Simulation summary

Q: What does GGA-PBE give for Pb3Zn3TeS2Se3 (space group P31m)?
A: The energy of formation is -0.47 eV per atom.

Task: estimate the GGA-PBEsol result for Rb2PtI6 (space group Fm-3m) (+3% biaxial strain in the (001) plane) (remark: without LO-TO splitting).
Answer: top optical phonon 184 cm⁻¹

Task: estimate the GGA-PBEsol result for tetragonal Pb$_2$ZrSnO$_6$ (space group No. 99) (-3.6% uniaxial strain along [001]).
Answer: volume 13.8 Å³ per atom

Q: What does BLYP give for Ti2AlN (space group P63/mmc) (-3% biaxial strain in the (0001) plane)?
A: The density of states within about 0.2 eV of the Fermi level is 0.456 states/eV per atom.

Q: What does PET-OMAD-S (machine-learned potential) give for SnSi5Ge6 (space group P-4m2)?
A: The elastic constant C44 is 45.87 GPa.

Task: estimate the RPBE result for a two-dimensional crystal of NiO (nickelous oxide).
Answer: net moment 0.62 μB per atom

Q: What does GGA-PBE give for orthorhombic TaW (space group No. 65)?
A: The lowest optical phonon at the zone centre (negative if imaginary) is 138.4 cm⁻¹.

Q: What does GGA-PBE give for orthorhombic Hf$_3$VCN$_3$ (space group No. 38)?
A: The energy of formation is -1.40 eV per atom.

Q: What does GGA-PBEsol give for monoclinic HfZrO$_4$ (hafnium zirconate) (space group No. 4) (-3.6% biaxial strain in the (001) plane, other dimensions held)?
A: The mean electron mass is 1.15 electron masses.

Task: estimate the WC result for hexagonal TiCu (space group No. 187) (at 4.5 GPa).
Answer: density of states within about 0.2 eV of the Fermi level 1.091 states/eV per atom and mean Fermi velocity 2.876 10⁵ m/s

Q: What does EAM (force field) give for tetragonal Fe$_2$Pt$_3$Pd$_3$ (space group No. 99) (+2.4% biaxial strain in the (001) plane)?
A: The energy relative to the unstrained cell is 9.872 meV/atom and the mean in-plane stress, positive in tension is 4.505 GPa.

Q: What does PW91 give for tetragonal AuInSi (space group No. 107)?
A: The density of states within about 0.2 eV of the Fermi level is 0.470 states/eV per atom and the mean Fermi velocity is 9.152 10⁵ m/s.